Calculated properties

Formula & Space group & Case & Theory & Remark & Result \\
\hline
m-HfO$_2$ & - & (La$_{\mathrm{Hf}}$ + Ca$_{\mathrm{Hf}}$) complex & DFT-r2SCAN & - & E$_{bind}$ (Ca$_{\mathrm{Hf}}^{2-}$ + La$_{\mathrm{Hf}}^{1-}$ → (Ca$_{\mathrm{Hf}}$-La$_{\mathrm{Hf}}$)$^{3-}$, energy cost of separating the pair) -0.29 eV \\
ordered Hf$_{0.5}$Zr$_{0.5}$O$_2$ & Pc, no. 7 & (Y$_{\mathrm{Zr}}$ + La$_{\mathrm{Hf}}$) complex, ordered alloy & PBE0 & the host may rearrange around La_Hf–Y_Zr(+1); the host may rearrange around La_Hf(+1) & E$_{bind}$ (La$_{\mathrm{Hf}}^{1+}$ + Y$_{\mathrm{Zr}}^{0}$ → (La$_{\mathrm{Hf}}$-Y$_{\mathrm{Zr}}$)$^{1+}$, energy cost of separating the pair) 0.71 eV \\
quartz (SiO$_2$) & P3$_2$21, no. 154 & (Na$_{\mathrm{i}}$ + Ga$_{\mathrm{Si}}$) complex & DFT-HSE06 & - & E$_{bind}$ (Ga$_{\mathrm{Si}}^{0}$ + Na$_{\mathrm{i}}^{1+}$ → (Ga$_{\mathrm{Si}}$-Na$_{\mathrm{i}}$)$^{1+}$, energy cost of separating the pair) 0.37 eV; E$_{bind}$ (Ga$_{\mathrm{Si}}^{1-}$ + Na$_{\mathrm{i}}^{1+}$ → (Ga$_{\mathrm{Si}}$-Na$_{\mathrm{i}}$)$^{0}$, energy cost of separating the pair) 1.24 eV \\
monoclinic Ga$_2$O$_3$ & - & (Li$_{\mathrm{i}}$ + Zn$_{\mathrm{Ga}}$) complex & DFT-HSE06 & - & E$_{bind}$ (Fermi level at the host's own trapped hole's level, energy cost of separating the pair) 0.00 eV; E$_{bind}$ (Fermi level in the middle of the gap, energy cost of separating the pair) 0.75 eV; E$_{bind}$ (Fermi level at the conduction band minimum, energy cost of separating the pair) 0.75 eV; E$_{bind}$ (neutral defects, energy cost of separating the pair) 3.95 eV \\
α-Al2O3 & R-3c & C on Al's site next to Si on Al's site & DFT-r2SCAN & C_Al–Si_Al(-3) has rearranged away from the named sites; the host may rearrange around C_Al–Si_Al(-3); the host may rearrange around C_Al(-3) & E$_{bind}$ (C$_{\mathrm{Al}}^{3-}$ + Si$_{\mathrm{Al}}^{0}$ → (C$_{\mathrm{Al}}$-Si$_{\mathrm{Al}}$)$^{3-}$, energy cost of separating the pair) 3.45 eV \\
monoclinic ZrO2 & P21/c & Al on Zr's site next to Y on Zr's site & DFT-HSE06 & the host may rearrange around Al_Zr–Y_Zr(0) & E$_{bind}$ (neutral defects, energy cost of separating the pair) 1.76 eV \\
diamond cubic Si & Fd-3m & Pt on Si's site next to interstitial Si & DFT-HSE06 & Pt_Si–Si_i(0) has rearranged away from the named sites & E$_{bind}$ (Fermi level in the middle of the gap, energy cost of separating the pair) 3.65 eV; E$_{bind}$ (Fermi level at the conduction band minimum, energy cost of separating the pair) 3.47 eV; E$_{bind}$ (neutral defects, energy cost of separating the pair) 3.81 eV \\
HfSiO4 & I41/amd & N on O's site next to Si on Hf's site & DFT-HSE06 & - & E$_{bind}$ (Fermi level in the middle of the gap, energy cost of separating the pair) 0.89 eV; E$_{bind}$ (Fermi level at the conduction band minimum, energy cost of separating the pair) -0.23 eV; E$_{bind}$ (neutral defects, energy cost of separating the pair) 0.78 eV \\